Computed values

According to DFT-PBEsol, Ga3NP2 [I-4m2] has a computed widest gap near the Fermi level of 0.210 eV and a computed gap between filled and empty levels of 0.210 eV.
According to DFT (LDA), substitutional Ag on the Mg site in C2K2MgO6 [R-3m] (site fraction 1/4) (remark: doubtful: the moment doesn't fit the electron count, so bands are partly filled on this k-mesh) has a net spin moment of the cell of 0.777 μB and a largest spin moment on one atom of 0.250 μB.
At the DFT-r2SCAN level, a (11-20) slab of BaLaP2Pd2 [P-3m1] (6.3-Å-thick slab) shows a work function of 3.38 eV.
At the DFT-HSE06 level, a (10-10) slab of Ga5PtSc3 [P-62m] (22.9-Å-thick slab) shows a work function of 3.83 eV.
At the DFT (LDA) level, a (010) slab of Ba2SeTe [Pmmn] (10.2-Å-thick slab) (remark: doubtful: it includes the strain energy of another functional's geometry) shows a surface energy of 0.39 J/m2.
According to r2SCAN+rVV10+SOC, Ag2S2SnTe [Cmc2_1] has an electron effective mass of 0.10 m_e.
According to sX-LDA, a (110) slab of AuRbS2Se [C2/c] (10.9-Å-thick slab) has a computed band gap of 2.17 eV.
At the PBEsol+DMFT level, substitutional Mo on the W site in C4SiTi2W [P3m1] (site fraction 1/4) shows a largest lasting moment of a d shell in the paramagnet of 0.331 μB and a largest instantaneous moment of a d shell of 1.774 μB.
At the HSEsol level, a (0001) slab of In3Rh2 [P-3m1] (10.9-Å-thick slab) (remark: doubtful: it includes the strain energy of another functional's geometry) shows a surface energy of 1.15 J/m2.
At the DFT-r2SCAN level, a neutral W-on-Rh antisite defect in IrRhW2 [I4/mmm] (32-atom cell, chemical potentials of the pure elements) shows a formation energy of 1.60 eV.
At the r2SCAN+D3(BJ) level, substitutional P on the Te site (site 3 of 4) in ITaTe4 [P-1] (dopant: P, 6.25%) shows a computed gap between filled and empty levels of 0.000 eV.
According to rVV10, an atomically thin sheet of I6Mg2V [P-31m] (2 layers thick) has an electron affinity of 3.43 eV.
According to DFT-PBEsol, a (010) slab of MgSc3Zn (film thickness ca. 10 Å, Miller indices {001} in the underlying tetragonal lattice, Li substitution at the outermost Sc positions) has a mean distance to the nearest neighbour of 2.839 Å, a height between the outermost atoms of 6.915 Å and a distance from a replaced site to the nearest atom of the rest of the film of 2.798 Å.
According to DFT-PBEsol, MgScZn3 [Cmcm] (remark: without LO-TO splitting) has a highest zone-center phonon of 251 cm-1.
At the HSEsol level, AuLiS2 [C2/m] shows a computed smallest direct gap of 1.794 eV.
According to DFT-HSE06, a neutral O interstitial defect in Ca3STe2 [P-3m1] (24-atom cell, chemical potentials of the pure elements) (remark: doubtful: it includes the strain energy of another functional's geometry) has a formation energy of -0.89 eV.
At the HISS level, a (111) slab of In2NSc6 [Fm-3m] (10.3-Å-thick slab) shows a work function of 4.04 eV.
According to DFT-HSE06, CeMg [Pm-3m] has a computed band gap of 0.00 eV. As measured, it has a band gap of 0 eV (CsCl type, a metal, no gap).
According to DFT-PBEsol, a neutral C interstitial defect in HfNiP2 [P4/nmm] (32-atom cell, chemical potentials of the pure elements) has a formation energy of 3.45 eV.
According to DFT-HSE06, substitutional Fe on the Hf site in cotunnite HfO2 [Pnma] (site fraction 1/8) has a substitution energy of 8.24 eV.
At the DFT-PBEsol level, Pb6Se5S [P-62m] shows a volume of 28.3 Å³/atom.
At the DD-r2SCANH level, a neutral P vacancy in CsRbAuP [P21/m] (32-atom cell) shows a computed widest gap near the Fermi level of 0.852 eV, a net spin moment of the cell of 1 μB and a largest spin moment on one atom of 0.033 μB.
According to SOGGA, Mg8NiPt2 [C2/m] (remark: doubtful: it includes the strain energy of another functional's geometry) has a formation energy of -0.34 eV/atom.
According to DFT-PBEsol, ClF5KRe [I4mm] has a magnetic moment of 0.25 μB/atom.
According to mBEEF, Hf2Pt2ZnCd [P-1] has a computed band gap of 0.00 eV.
At the DFT-HSE06 level, Au substituting for Fe in WFe4Zn [F-43m] (1 in 16) shows a density of states within about 0.4 eV of the Fermi level of 0.389 states/eV per atom, a spin polarisation near the Fermi level of 2.61 %, a net spin moment of the cell of 35.45 μB and a largest spin moment on one atom of 3.011 μB.
At the DFT-PBEsol level, a (010) slab of BeMgSe2 [Cm] (9.6-Å-thick slab) shows an ionization potential of 5.96 eV.
At the DFT-r2SCAN level, substitutional Mo on the W site in CCr2N3W2 [P-6m2] (dopant: Mo, 12.5%) shows a lattice constant a of 2.792 Å, a lattice constant c of 10.90 Å, a mean distance from the doped site to its 6 nearest neighbours of 2.166 Å and a change in volume per atom of -0.131 %.
At the N12 level, a neutral H interstitial in Pd6B [C2/c] (42-atom cell) shows a density of states within about 0.4 eV of the Fermi level of 0.896 states/eV per atom.
According to vdW-DF, N substituting for O (site 3 of 3) in BaRuO4F [C2/m] (1 in 16) has a net spin moment of the cell of 3 μB and a largest spin moment on one atom of 0.484 μB.
According to DFT-PBEsol, substitutional Hf on the Ca site (site 2 of 3) in Ag3Ca2Mg [P-3m1] (site fraction 1/12) has a substitution energy of 0.74 eV.
At the DFT-HSE06 level, substitutional B on the Si site (site 3 of 5) in GeSi5 [Cc] (site fraction 1/60) shows a computed widest gap near the Fermi level of 1.036 eV and a computed gap between filled and empty levels of 0.000 eV.